[DFT (r2SCAN)] tetragonal CrHf7Zr8O32 (chromium hafnium zirconium oxide) (I-42m) (remark: the magnetic order is undecided): net magnetic moment = 0.04 μB per atom
[r2SCAN+U with 1 eV on Co] rhombohedral Ca4CoO6 (calcium cobalt oxide) (R-3c), (11-20) slab, on: anion, u: Co 1: adsorption energy of H on an anion = -1.67 eV
[the study of a defect (r2SCAN+rVV10, against HSE06's band edges, with one trapped carrier's self-interaction removed)] orthorhombic BaIn2Te4 (barium indium telluride) (Cccm), Zn dopant on an In site: defect's formation energy in mid-gap, under the growth that favours it = 0.56 eV
[DFT (PBEsol)] tetragonal In5Bi3 intermetallic (I4/mcm): volume = 27.9 Å³ per atom